Simulation summary

We ran BLYP on monoclinic Pb5Ge4Si7 in Pm, monoclinic (+5.4% shear strain between [010] and [001]) and found that its average DOS within approximately ±0.4 eV of the Fermi level is 0.223 states/eV per atom.

We ran HSE06 hybrid DFT on rhombohedral NiMoF6 in R-3, rhombohedral (+2.4% uniaxial strain along [0001], other dimensions held) and found that its magnetic moment per atom is 0.00 μB/atom.